Simulation summary

| Crystal | Symmetry | System | Method | Interlayer binding energy (HSE06+MBD-FI) [meV/Å^2] |
|---|---|---|---|---|
| triclinic BaF₁₂Sb₂ | P1̄, no. 2 | scheme: MBD-FI, parts: layers | HSE06+MBD-FI (on r2SCAN+rVV10's structures) | 7.0 |
| 2H-NbS₂ | P6₃/mmc, no. 194 | scheme: MBD-FI, parts: layers | HSE06+MBD-FI (on r2SCAN+rVV10's structures) | 21.2 |